Cd₃Hg₃Se₂Te₄ in Cm by r2SCAN0 -> theoretical E_g (direct) 1.392 eV
Co2PdPtFe8 in C2/m by r2SCAN -> mean atomic volume 12.4 Å³/atom
C4H10N2S4 in P21/c by r2SCAN+D4 -> theoretical E_g (direct) 0.872 eV
Mo4VN4 in I4/m by HSE12s -> N(E) within ~0.2 eV of E_F 0.252 states/eV per atom